Sc6B2TlSn (Fm-3m) | r²SCAN | density of states within about 0.4 eV of the Fermi level: 0.424 states/eV per atom | energy of mixing from Sc3BSn and Sc3BTl in the Pm-3m structure: -6.757 meV/atom
Fe2SSe (P4/nmm), selenium-site antimony (Sb_{Se}), under +1.5% of biaxial strain in the (001) plane, 25% Sb | rev-vdW-DF2 | density of states within about 0.4 eV of the Fermi level: 0.760 states/eV per atom | spin polarisation near the Fermi level: -24.83 % | net spin moment of the cell: 2.166 μB | largest spin moment on one atom: 0.636 μB
HfN6Ti2Zr3 (Amm2), nitrogen-site oxygen (O_{N}) (site 5 of 6), 16.7% O | r²SCAN | density of states within about 0.4 eV of the Fermi level: 0.366 states/eV per atom
C5Ta4Zr (R-3m), tantalum-site tungsten (W_{Ta}) (site 2 of 2), 25% W | vdW-DF-C09 | density of states within about 0.4 eV of the Fermi level: 0.336 states/eV per atom
CoGeNiSi (Pmn21) | PW91 | density of states within about 0.4 eV of the Fermi level: 0.377 states/eV per atom
MoNbS4 (P-6m2), neutral molybdenum interstitial (Mo_{i}), 24-atom cell | PBE+D3(BJ) | density of states within about 0.4 eV of the Fermi level: 0.364 states/eV per atom
AsGa2N (Cm), neutral nitrogen vacancy (V_{N}) (site 1 of 4), 32-atom cell | GGA-PBE | density of states within about 0.4 eV of the Fermi level: 0.128 states/eV per atom
In4P3As (R-3m) | GGA-PBEsol | density of states within about 0.4 eV of the Fermi level: 0.432 states/eV per atom
AlB2-type B2Mn | GGA-PBEsol | density of states within about 0.4 eV of the Fermi level: 0.250 states/eV per atom | largest spin moment on one atom: 2.354 μB; vs experiment: ordered moment 2.6 μB (for Mn, 77 K)
C4Hf3Zr (R-3m), neutral hafnium vacancy (V_{Hf}) (site 1 of 2), 32-atom cell | r²SCAN | density of states within about 0.4 eV of the Fermi level: 0.283 states/eV per atom
C2Ge3Si4Sn (Cm) | GFN1-xTB (tight binding) | density of states within about 0.4 eV of the Fermi level: 0.074 states/eV per atom
In2Ga2As3Sb (R3m), Sn substituting for Ga (next to 3 As and 1 Sb), 12.5% Sn | GGA-PBE | density of states within about 0.4 eV of the Fermi level: 0.097 states/eV per atom